DD-PBE0 on HSE06 geometries predicts that a cobalt interstitial defect in wurtzite gallium nitride (charge +2, spin 3/2, about C3v symmetry, nucleus: Ga with 4 N at 1.93 to 2.00 Å, 4.03 Å from the atom with the most spin, mean of 3 alike) has a ⁶⁹Ga quadrupole coupling constant of 20.3 MHz and a net spin within the atom's Voronoi cell of 0.014 electrons.